Calculated properties

compound, space group, case, method, remark, result
tetragonal BaPdAgSb2, #129, -, r²SCAN, -, density of states within about 0.4 eV of the Fermi level 0.366 states/eV per atom
Hf3TiPt6Ni6, Fmm2, -, r²SCAN, "doubtful: the average over energy may be far from the value at the Fermi level itself, and can even change the other way", density of states within about 0.4 eV of the Fermi level 0.362 states/eV per atom
trigonal AgAl5, #156, "B(i)⁰ center, 48-atom supercell", r2SCAN+SOC, -, density of states within about 0.4 eV of the Fermi level 0.341 states/eV per atom
Y6RhTe2, P31m, -, HSE06, -, density of states within about 0.4 eV of the Fermi level 0.785 states/eV per atom
rhombohedral In3GaPSb3, #160, "Ga(i)⁰ center, 32-atom supercell", r2SCAN+SOC, -, density of states within about 0.4 eV of the Fermi level 0.147 states/eV per atom
rhombohedral Ni2AuSn4, #166, "Sn(Ni)⁰ center, 28-atom supercell", vdW-DF3-opt2, -, density of states within about 0.4 eV of the Fermi level 0.384 states/eV per atom
Ti2MoRu, P4/mmm, -, GGA-PBEsol, -, density of states within about 0.4 eV of the Fermi level 0.838 states/eV per atom
SrCo2Ga3, Cmcm, "neutral Co interstitial, 24-atom cell", mBEEF, -, density of states within about 0.4 eV of the Fermi level 0.509 states/eV per atom; spin polarisation near the Fermi level -13.94 %; net spin moment of the cell 7.897 μB; largest spin moment on one atom 1.703 μB
Y2NiZn7, P-4m2, "neutral Ni-on-Zn antisite (site 5 of 5), 30-atom cell", AM05, -, density of states within about 0.4 eV of the Fermi level 0.588 states/eV per atom
δ2-MoN, -, -, v2-sregTM, -, density of states within about 0.4 eV of the Fermi level 0.485 states/eV per atom
monoclinic Ca2Pt6Pd2P, #8, "Ga(Pt) center (8-fold site), 1 of 18 replaced", HSE06, -, density of states within about 0.4 eV of the Fermi level 0.331 states/eV per atom
BaPt2Ga2, I4/mmm, "neutral Ba interstitial, 25-atom cell", r²SCAN, -, density of states within about 0.4 eV of the Fermi level 0.417 states/eV per atom